Relaxed structures from a DFT study of an O vacancy near the interface of amorphous La2O3 on amorphous SiO2

They can include metastable forms and reference structures, such as a clean host or a free molecule. Learned potentials proposed many of the starting structures, and made any amorphous part.

A periodic cell (La72O247Si70, charge +2), relaxed in HSE06:
389
Lattice="11 11 0 -11 11 0 0 0 26.0342" pbc="T T T"
La -6.036 10.442 0.121
O -5.244 8.17 0.155
O 1.189 16.576 0.249
O 0.087 14.076 0.323
Si 1.54 3.53 0.351
La 1.236 11.849 0.363
O 7.157 10.651 0.486
O 0.359 2.437 0.571
O -3.634 10.713 0.554
La -9.822 11.138 0.621
La -1.922 3.111 0.744
O -1.114 11.41 0.813
La -2.28 13.953 0.824
La -1.105 17.63 0.801
O 1.072 4.946 0.902
O 2.627 14.41 0.878
La -0.531 6.681 1.001
O 2.869 10.207 1.023
O 9.751 11.107 1.003
O 2.938 3.175 1.134
O -7.903 9.865 1.21
La 3.067 7.614 1.421
La 2.588 18.435 1.426
O -4.753 14.636 1.579
O 5.627 14.589 1.766
O -2.993 18.467 1.812
O 5.138 11.293 2.1
O -1.988 5.032 2.241
O -1.849 15.793 2.278
O 0.445 18.309 2.289
O -5.599 10.884 2.444
O -1.511 8.345 2.505
La 6.563 9.155 2.504
La -4.611 5.641 2.611
O 1.252 6.914 2.747
La -3.676 9.259 2.672
O 4.341 6.011 2.826
O 1.255 11.986 2.777
O 8.604 13.251 2.79
La -4.184 16.681 2.827
O -9.851 11.353 2.909
O 3.994 17.051 2.88
O -2.537 12.923 2.957
O 4.193 8.792 3.202
La 2.698 4.495 3.251
La -0.83 11.111 3.298
La -4.837 12.984 3.348
La 2.987 14.98 3.255
La 3.235 10.872 3.372
La 9.813 11.183 3.434
La 6.334 12.872 3.375
La -7.76 10.619 3.516
O -8.377 8.415 3.646
O -4.693 7.702 3.989
O 7.606 10.483 4.083
O -7.431 13.458 4.166
O 3.902 13.201 4.276
La -1.655 4.106 4.364
O -4.225 4.41 4.37
O 6.567 7.545 4.363
La -0.072 7.64 4.402
La -1.398 14.866 4.362
La 0.209 18.574 4.487
O -3.94 15.187 4.599
O -2.788 10.034 4.669
O 1.121 14.88 4.676
O 0.868 4.262 4.791
O 0.494 9.844 4.776
O -0.715 1.818 5.006
La -6.964 7.255 5.022
La 4.279 7.388 5.054
O -0.704 12.676 5.071
O -0.86 20.447 5.216
La 1.59 1.984 5.418
La 1.533 12.694 5.54
O 3.741 5.147 5.622
O -4.679 12.574 5.584
O 6.783 12.966 5.645
O 3.667 16.05 5.593
O -1.687 6.199 5.652
O -0.956 16.813 5.689
O -8.368 10.852 5.849
O 1.768 7.484 6.043
La 7.762 8.688 6.017
O 3.109 10.762 6.033
La -3.484 8.339 6.199
La -5.525 14.694 6.25
O 1.78 18.46 6.243
La -2.605 11.93 6.3
La 5.458 14.702 6.273
La 8.652 12.112 6.523
La 1.523 16.157 6.774
La 1.686 5.303 6.867
O -5.706 8.191 6.948
O 5.412 8.244 6.95
La 1.432 9.597 7.02
La 1.216 20.684 7.126
O 1.665 13.773 7.549
O 1.701 2.855 7.583
O -3.601 10.33 7.633
O 7.487 10.441 7.588
O -2.241 14.015 7.566
O -2.097 3.139 7.701
La 4.99 10.397 7.842
La -6.012 10.45 7.899
O -0.341 11.212 7.867
La -2.15 16.623 7.868
La -2.117 5.669 8.019
O 10.586 11.267 7.999
O -2.161 18.92 8.004
O -4.644 5.014 8.098
O -2.188 7.941 8.122
O -4.664 15.944 8.079
O -5.848 12.991 8.321
O 5.172 13.08 8.288
O 0.064 5.284 8.62
O -0.015 16.141 8.573
O 2.964 9.535 8.705
O -8.188 9.839 8.653
O 3.046 5.365 8.886
La -0.327 13.543 8.935
O 2.984 16.296 8.851
La -0.232 2.619 9.068
La -6.153 6.789 9.084
La 4.973 6.856 9.096
La 9.212 9.843 9.296
La -1.674 9.894 9.262
La 3.242 13.836 9.313
La -7.708 13.903 9.327
La -3.866 13.919 9.299
La 7.122 13.949 9.326
O -5.766 9.137 9.822
O 5.562 9.095 9.769
O -2.023 12.371 10.105
O 8.962 12.431 10.144
O -2.495 15.629 10.14
O -2.506 4.634 10.259
La 1.216 16.841 10.428
La 1.294 5.947 10.501
O 1.164 14.53 10.617
O 1.227 3.627 10.681
O 0.211 8.879 10.655
O 0.164 19.866 10.669
O 2.563 12.109 10.785
O -8.447 12.167 10.808
La 2.554 9.706 10.93
La -8.375 9.754 10.891
O 3.161 18.229 11.098
O -4.921 6.588 11.188
O 6.123 6.588 11.224
O 3.235 7.257 11.166
O -2.573 9.839 11.505
O -6.791 14.743 11.503
O 4.159 14.689 11.488
O 8.489 9.888 11.585
O -4.44 13.321 11.601
O 6.521 13.296 11.606
La -4.684 8.89 11.767
La 6.342 8.88 11.807
La -3.056 5.38 12.21
La -2.951 16.344 12.157
La -2.398 12.159 12.292
La 8.557 12.186 12.295
O 4.624 10.41 12.448
Si -5.583 14.115 12.408
Si 5.35 14.063 12.411
La 2.092 2.564 12.507
O -6.347 10.45 12.49
La 1.989 13.498 12.473
O -0.385 17.232 12.567
O -0.266 6.329 12.664
La -0.76 8.774 12.742
La 4.244 17.053 12.737
La -0.723 19.769 12.731
La 4.31 6.069 12.811
O 1.905 16.025 13.03
O 0.135 12.323 13.118
O 1.95 5.021 13.174
O -9.558 9.873 13.186
O -4.978 15.379 13.194
O 5.95 15.35 13.176
O 0.099 1.707 13.331
O 1.519 9.502 13.252
O -2.08 14.348 13.276
O -2.15 3.343 13.36
O -6.412 13.036 13.361
O 4.556 12.968 13.374
O -2.819 18.573 13.374
O -2.835 7.546 13.464
Si -6.325 11.44 13.734
Si 4.598 11.357 13.724
Si 0.565 16.604 13.722
Si 0.636 5.681 13.837
O -5.347 7.652 13.929
O 5.678 7.645 13.979
O -1.514 10.693 14.087
O 9.513 10.897 14.202
Si -0.356 11.709 14.547
Si -0.304 0.857 14.612
Si 7.15 7.68 14.628
Si -8.958 10.245 14.619
O 3.225 11.15 14.557
O 5.931 11.117 14.636
O -7.691 11.26 14.599
O -4.947 11.275 14.592
O -0.265 4.64 14.729
Si -3.917 7.731 14.667
Si 2.026 10.046 14.666
Si -1.45 14.472 14.745
O -0.17 15.492 14.652
O 0.968 17.87 14.729
Si -1.542 3.675 14.771
O 1.066 6.798 14.972
O -8.469 8.872 15.344
O -0.951 13.035 15.335
O 3.479 17.263 15.321
O -3.683 9.146 15.429
O 7.417 9.088 15.404
O 0.817 10.907 15.371
O -10.108 11.127 15.434
O 3.54 6.09 15.526
O 2.618 8.779 15.536
O -0.884 2.32 15.639
Si 2.218 18.321 15.64
O -2.738 4.192 15.719
O -2.593 15.081 15.731
O -3.538 17.518 15.705
O -3.675 6.628 15.846
Si 2.338 7.221 15.867
Si 6.615 10.379 15.908
Si -4.308 10.542 15.899
O 5.628 15.681 16.1
O -5.236 15.602 16.207
Si -3.838 5.151 16.43
Si -3.67 16.081 16.399
Si 4.171 16.258 16.463
O 7.639 11.447 16.567
O -3.187 11.498 16.564
Si 4.356 5.208 16.695
O 3.107 15.065 16.706
O 5.513 9.934 17.003
O -5.491 10.295 16.971
O 2.026 18.219 17.238
Si -0.483 2.546 17.317
O 1.085 2.77 17.313
O 3.386 4.035 17.285
O 2.208 7.108 17.483
O 0.958 13.713 17.601
O -1.122 1.173 17.844
O 4.682 6.309 17.827
O 4.368 17.175 17.772
Si 8.247 12.026 17.929
O -3.516 5.047 18.029
Si -2.766 12.2 17.952
Si 2.413 14.299 17.957
O -3.31 16.204 17.988
O -1.203 3.767 18.092
O -3.403 13.671 18.12
Si 2.312 3.285 18.25
O -1.163 12.28 18.174
O -7.046 8.706 18.327
O 7.592 13.464 18.268
Si 3.283 18.272 18.275
Si -5.851 9.767 18.446
O 3.408 13.11 18.395
Si 3.481 7.158 18.511
Si 5.21 9.65 18.561
O 3.96 8.663 18.74
Si -0.228 13.498 18.692
Si -2.711 3.843 18.763
O -1.154 14.824 18.819
O -8.116 12.947 18.932
Si -2.77 14.963 18.875
O -4.532 9.101 19.152
O 7.977 11.1 19.162
O -3.396 11.394 19.179
O 2.112 15.338 19.162
O 6.52 8.986 19.285
O -6.417 10.98 19.332
O 4.829 11.049 19.261
O 1.711 4.293 19.373
Si 3.8 12.203 19.676
O 2.776 17.802 19.7
O 3.145 6.412 19.873
Si 7.693 9.812 20.032
Si -3.448 10.011 19.961
Si -7.418 11.998 20.044
O -1.942 9.447 20.116
O 0.43 13.208 20.147
O 2.473 11.565 20.34
Si 2.53 16.341 20.336
O -1.888 20.071 20.257
O -2.677 3.932 20.383
O -3.214 15.021 20.422
Si 2.297 5.236 20.565
O 4.55 13.167 20.727
O 0.291 8.354 20.937
O -8.476 11.167 20.951
O -6.537 12.974 20.976
O 3.863 15.75 20.995
Si 1.148 12.114 21.103
O 0.461 19.153 21.083
Si -0.751 9.552 21.227
O 0.073 10.936 21.274
Si -0.689 20.269 21.336
O -0.005 21.757 21.34
O -4.082 10.338 21.396
O 7.112 10.396 21.409
O 3.214 4.284 21.47
O 1.251 6.011 21.523
O 1.411 16.683 21.465
Si 4.619 14.488 21.633
O 6.133 14.926 21.842
Si -3.267 3.785 21.907
O 2.806 8.18 21.864
Si -6.669 14.245 21.945
Si -3.669 14.814 21.948
Si 1.282 7.585 21.958
O -5.271 15.003 22.048
Si 1.418 18.216 22.004
Si -9.609 11.113 22.114
O 2.988 18.703 22.077
O 1.667 12.788 22.495
O -3.275 13.352 22.547
O 4.795 9.786 22.628
O 8.076 13.357 22.616
O -1.464 9.403 22.652
O -6.223 9.501 22.764
Si -4.712 10.058 22.818
Si 6.344 10.196 22.778
O -1.37 20.082 22.777
O -2.744 4.954 22.872
O -9.472 12.522 22.924
O -3.045 15.976 22.865
Si 3.82 8.55 23.053
O 3.944 14.154 23.067
Si -6.989 8.151 23.229
O -9.503 9.974 23.269
O -7.061 13.699 23.42
O 4.753 7.323 23.517
O 0.827 7.878 23.469
O 0.92 18.399 23.537
O -3.824 8.997 23.634
O 7.109 9.04 23.605
O 6.361 11.582 23.631
O -5.916 7.072 23.719
O -4.784 11.436 23.674
Si 2.598 13.412 23.677
O -1.985 7.145 23.943
Si -2.241 8.712 23.855
Si -2.363 19.622 23.933
Si -3.658 12.616 23.953
Si 7.534 12.69 24.008
Si -8.444 13.081 24.074
O -2.254 18.051 24.186
Si -2.613 5.699 24.308
Si -3.043 16.635 24.333
Si 1.497 19.713 24.319
O 2.999 9.034 24.366
O 1.823 14.608 24.455
O -7.876 8.499 24.565
O -2.344 11.874 24.579
Si 1.35 8.874 24.688
O 0.771 10.337 24.725
O 8.75 11.874 24.744
O 1.939 3.409 24.78
O 3.222 12.425 24.8
O -4.555 16.945 24.893
O -4.252 13.609 25.039
O -4.049 5.946 25.079
Si 5.16 6.971 25.066
O -7.991 11.973 25.141
O 6.963 13.734 25.072
Si -5.413 6.849 25.277
O -1.822 9.321 25.288
O 9.089 9.297 25.311
O -1.652 5.01 25.368
O -2.243 15.862 25.449
O 0.837 19.905 25.731
O 4.07 6.011 25.759
Si -2.216 10.806 25.845
La 4.767 14.617 25.771
La 4.73 10.66 25.91
La -6.142 14.817 25.877
O 1.154 7.994 26.016
O 5.287 8.273 26.021
Si 8.634 10.726 25.954
Si 1.363 15.012 26.022
O 4.545 16.874 26.018

A periodic cell (La72O247Si70, charge +1, net moment 1 μB), relaxed in HSE06:
389
Lattice="11 11 0 -11 11 0 0 0 26.0342" pbc="T T T"
O 4.598 16.789 0.046
La -6.053 10.432 0.109
La 4.849 10.408 0.089
Si 1.339 3.81 0.213
O -5.205 8.092 0.236
O 0.975 8.102 0.305
O 5.659 8.061 0.291
O 0.94 19.217 0.309
La 1.331 11.88 0.39
La -9.664 11.74 0.525
O -3.576 10.849 0.609
O 7.378 10.809 0.567
O 0.154 14.223 0.632
La -2.375 2.961 0.722
La -0.741 6.43 0.831
O -1.025 11.445 0.824
O 9.949 11.398 0.804
La -2.21 14.02 0.811
O 2.741 14.354 0.819
La -0.635 17.457 0.912
O 2.741 3.38 0.973
O 0.094 3.193 1.05
O -7.963 10.337 1.118
O 2.958 10.412 1.063
La 2.75 6.859 1.367
La 2.836 18.148 1.389
O 6.102 14.247 1.504
O -4.86 14.339 1.638
O -2.257 4.946 2.067
O -2.077 15.942 2.266
La -3.667 8.954 2.433
O -5.578 10.562 2.44
O 5.31 10.632 2.444
O -1.474 8.14 2.506
La 7.21 9.061 2.488
O 0.78 5.941 2.609
O 0.977 17.183 2.572
O -1.551 19.258 2.551
La -4.558 5.334 2.773
O 1.286 11.95 2.802
O 8.55 13.03 2.827
La -4.388 16.421 2.801
O 4.228 5.742 2.912
O -9.691 11.787 2.945
O -2.293 13.098 2.907
O 4.082 16.78 2.921
O 2.684 8.168 3.33
La 10.044 11.038 3.282
La -0.869 11.127 3.323
La 2.614 15.002 3.267
La 3.037 3.774 3.396
O -8.243 8.347 3.41
La 2.985 10.502 3.423
La -4.517 12.478 3.433
La 6.327 12.61 3.416
La -7.774 10.602 3.489
La -0.89 3.921 3.821
O -4.61 7.503 3.998
La 0.252 7.556 4.136
O 6.407 7.576 4.054
O -6.75 13.095 4.176
La 0.1 18.544 4.231
O -3.031 10.246 4.262
O 7.895 10.328 4.344
O 3.611 13.303 4.404
La -1.471 14.867 4.407
O 6.544 14.979 4.455
O -3.959 15.299 4.615
O 0.584 9.837 4.692
O 1.249 3.581 4.81
O 0.931 14.812 4.84
La 4.074 7.141 4.929
O -0.816 1.741 4.952
La -7.025 7.16 4.961
O 0.118 20.769 4.979
O -0.733 12.609 5.145
O -0.87 5.595 5.465
O 3.713 4.928 5.587
La 1.53 12.687 5.636
O 3.477 16.023 5.646
O 6.247 12.433 5.725
O -4.293 12.636 5.688
O -1.038 16.886 5.714
La 1.256 1.472 5.79
La -3.701 8.589 6.008
O -8.068 10.664 6.011
O 3.105 10.692 5.952
O 1.83 7.325 6.054
La 7.423 8.604 6.096
O 1.737 18.382 6.068
La -5.508 14.509 6.199
La 5.133 14.452 6.176
La 8.445 12.07 6.319
La 1.507 5.095 6.708
La -2.345 11.97 6.652
La 1.393 16.194 6.792
O -5.827 8.188 6.861
O 5.297 8.194 6.863
La 1.378 9.46 6.952
La 1.259 20.412 7.056
La -2.182 5.445 7.548
O -2.305 2.997 7.618
O -3.717 10.28 7.59
O 7.415 10.426 7.633
La 4.85 10.61 7.633
O -2.192 14.2 7.553
O 1.527 2.766 7.694
O -2.422 7.698 7.682
O -0.569 10.59 7.673
O 1.472 13.799 7.725
La -6.198 10.461 7.817
O 10.564 11.246 7.751
La -2.21 16.702 7.825
O -2.184 19.013 7.882
O -4.784 4.875 8.047
O -4.691 15.979 8.097
O -5.962 13.03 8.258
O 4.944 12.993 8.312
O -0.103 5.181 8.481
O -8.252 9.774 8.715
O 2.797 9.987 8.661
O -0.083 16.355 8.685
O 2.912 5.396 8.794
O 2.924 16.454 8.897
La -6.106 6.773 9.014
La 4.824 6.809 9.025
La -0.415 2.756 9.131
La -1.86 9.462 9.12
La 9.239 9.964 9.162
La 6.987 13.944 9.228
La -3.965 13.969 9.233
La -7.823 13.962 9.323
La -0.449 14.007 9.264
La 3.143 13.976 9.401
O -5.773 9.121 9.773
O 5.183 9.152 9.826
O -2.115 12.438 9.925
O -2.461 4.507 10.097
O 8.944 12.352 10.13
O -2.4 15.518 10.159
La 1.093 6.084 10.352
O -0.19 8.268 10.456
La 1.235 17.138 10.503
O 1.123 3.705 10.693
O 0.257 19.671 10.683
O -8.472 12.219 10.826
O 1.183 14.737 10.774
La -8.352 9.796 10.93
La 2.988 9.889 10.853
O 2.678 12.267 10.955
O -4.86 6.606 11.12
O 6.12 6.573 11.089
O 3.16 7.262 11.077
O 3.198 18.341 11.237
O -2.602 9.832 11.406
O 8.517 9.863 11.501
O -4.492 13.392 11.535
O -6.847 14.793 11.489
O 4.175 14.841 11.543
O 6.54 13.442 11.57
La 6.4 8.833 11.678
La -4.728 8.896 11.718
La -2.988 5.376 12.029
La -2.442 12.152 12.114
La -2.994 16.333 12.134
La 8.493 12.193 12.269
O 4.935 10.58 12.409
Si -5.63 14.16 12.38
Si 5.401 14.212 12.412
La 2.019 2.623 12.499
O -6.328 10.502 12.509
O -0.316 6.254 12.634
La -0.796 8.719 12.613
La 2.022 13.619 12.611
O -0.337 17.306 12.646
La 4.216 6.09 12.719
La -0.737 19.775 12.706
La 4.257 17.114 12.817
O 1.503 9.647 12.959
O 0.04 12.487 12.978
O -9.614 9.911 13.197
O -2.176 14.357 13.232
O -5.024 15.434 13.156
O 6.039 15.477 13.175
O 1.936 16.099 13.244
O 0.041 1.717 13.312
O -2.139 3.367 13.337
O 1.936 5.013 13.272
O -2.834 7.566 13.395
O -6.427 13.083 13.351
O 4.648 13.122 13.4
O -2.831 18.564 13.353
Si 4.71 11.508 13.682
Si 0.591 5.686 13.841
O 5.657 7.663 13.835
Si -6.35 11.492 13.754
Si 0.547 16.66 13.845
O -5.345 7.718 13.91
O -1.528 10.734 13.914
O 9.419 10.953 14.216
O 3.221 11.268 14.287
Si 2.008 10.174 14.382
Si -0.415 11.789 14.38
Si -0.38 0.9 14.608
Si 7.092 7.696 14.568
Si -3.895 7.774 14.607
Si -9.023 10.312 14.626
O -7.749 11.318 14.574
O -5.009 11.342 14.671
O 5.948 11.307 14.723
Si -1.557 14.486 14.706
O -0.287 15.524 14.665
Si -1.589 3.711 14.771
O -0.318 4.694 14.789
O 1.003 6.914 14.873
O 0.888 17.89 14.924
O 0.825 11.019 15.136
O 2.608 8.916 15.237
O 7.309 9.12 15.331
O -1.03 13.045 15.263
O 3.53 6.314 15.444
O -8.561 8.963 15.402
O -3.655 9.2 15.353
O -10.178 11.187 15.434
O 3.451 17.424 15.422
O -0.925 2.343 15.654
O -2.83 4.19 15.682
Si 2.294 7.41 15.705
O -2.732 15.076 15.682
O -3.631 17.549 15.683
O -3.654 6.676 15.788
Si 2.159 18.423 15.765
Si 6.539 10.394 15.922
Si -4.337 10.535 15.915
O 5.549 15.816 16.122
O -5.366 15.716 16.239
Si -3.881 5.213 16.377
Si -3.766 16.106 16.38
Si 4.222 5.379 16.641
Si 4.14 16.448 16.576
O -3.235 11.446 16.672
O 5.294 9.927 16.847
O 7.548 11.282 16.821
O 3.037 15.314 16.901
O -5.525 10.182 16.954
O 3.107 4.278 17.067
Si -0.542 2.529 17.344
O 2.126 7.448 17.313
O 1.035 2.694 17.433
O 2.036 18.376 17.378
O 0.933 13.865 17.704
O 4.463 6.395 17.875
O 9.781 12.186 17.905
O 4.407 17.392 17.856
O -1.257 3.796 18.044
O -3.55 5.122 17.972
Si -2.742 12.166 18.025
O -3.367 16.165 17.964
Si 8.156 12.045 18.09
O -1.133 12.325 18.12
Si 2.353 14.497 18.122
Si 2.297 3.41 18.172
O 7.512 13.522 18.222
O -3.44 13.613 18.203
Si 3.294 7.371 18.445
Si 5.171 9.755 18.445
Si 3.283 18.421 18.43
Si -5.81 9.846 18.501
O 3.39 13.314 18.479
O -7.088 8.877 18.585
Si -2.771 3.902 18.69
O -7.716 13.26 18.691
O 3.936 8.792 18.792
Si -0.253 13.525 18.758
O -1.227 14.813 18.94
Si -2.845 14.951 18.906
O 6.598 9.146 18.963
O -4.481 9.138 19.144
O 4.857 11.19 19.121
O -6.188 11.201 19.297
O -3.181 11.348 19.329
O 1.712 4.316 19.395
O 1.985 15.463 19.375
O 7.899 11.328 19.487
Si 3.783 12.268 19.645
O 2.666 6.732 19.754
O 2.795 17.889 19.843
Si -7.281 12.236 19.862
Si 7.634 9.832 20.007
Si -3.385 9.939 20.043
O 9.101 9.173 20.205
O 2.462 11.509 20.187
O 0.396 13.131 20.198
O -2.751 4.023 20.297
O -1.923 9.269 20.265
O -8.582 11.451 20.388
O -3.352 15.086 20.431
Si 2.3 5.362 20.504
Si 2.486 16.468 20.535
O 4.457 13.152 20.812
O 3.631 4.662 21.077
Si 1.177 11.995 21.061
O -6.623 13.102 21.064
O 3.827 15.786 21.098
O 0.347 8.205 21.196
O 0.122 10.798 21.245
O 0.345 19.167 21.218
Si -0.735 20.367 21.339
O 0.074 21.779 21.282
Si -0.705 9.42 21.351
O 6.8 9.898 21.369
O -4.126 10.209 21.443
O 1.346 5.861 21.722
Si 4.561 14.491 21.696
O 1.453 16.86 21.731
Si -3.295 3.828 21.82
Si -9.382 11.087 21.77
Si -6.669 14.481 21.902
O 6.095 14.886 21.858
Si -3.6 14.823 22
Si 1.325 7.426 22.232
O 2.877 7.966 22.206
O 2.895 18.954 22.249
O -5.187 14.928 22.297
Si 1.346 18.413 22.252
O 8.158 13.399 22.449
O 1.798 12.567 22.452
O -3.094 13.353 22.497
O -2.778 5.048 22.73
O -9.186 12.388 22.734
O -1.521 20.335 22.736
O -1.421 9.37 22.786
Si -4.688 10.073 22.914
Si 6.276 10.076 22.852
O -2.9 15.968 22.879
O 4.716 9.694 23.039
O -6.237 9.633 23.052
O 3.871 14.171 23.132
O -7.449 14.279 23.314
Si -7.106 8.31 23.448
Si 3.873 8.345 23.407
O 6.412 11.596 23.36
O 0.839 7.727 23.737
O -3.814 8.989 23.727
O -4.638 11.505 23.668
Si 2.651 13.189 23.692
O 0.826 18.73 23.746
O -6.064 7.152 23.832
O 4.953 7.217 23.793
O 7.12 9.103 23.823
Si 7.571 12.67 23.788
Si -3.475 12.643 23.916
Si -2.236 8.69 23.972
Si 8.689 8.703 23.963
Si -8.434 13.127 23.957
O -2.123 18.127 24.047
O -1.991 7.115 24.112
Si -2.669 5.633 24.235
Si -2.756 16.66 24.33
O 1.626 14.15 24.513
O -2.202 11.862 24.568
O 8.754 11.861 24.568
O -9.987 10.321 24.695
O -7.946 8.628 24.809
O 3.046 8.653 24.777
O 0.944 10.284 24.752
O 3.414 12.288 24.791
O 6.937 13.715 24.809
O 1.41 2.853 24.853
O -4.123 5.885 24.947
Si 1.35 8.777 24.936
Si 1.355 19.797 24.913
O -7.489 12.332 25
O -4.015 13.699 24.975
O -4.202 16.891 25.067
O -1.779 4.804 25.244
Si -5.425 6.807 25.307
Si 5.471 6.82 25.302
O -1.835 9.326 25.398
O 9.186 9.319 25.364
O -1.821 15.935 25.375
La 4.866 14.512 25.706
La -6.086 14.512 25.822
O 4.427 5.775 25.938
Si 8.808 10.829 25.868
Si -2.155 10.857 25.889
O 1.415 16.504 25.941
O 1.287 5.368 25.971
Si 1.445 14.921 25.99
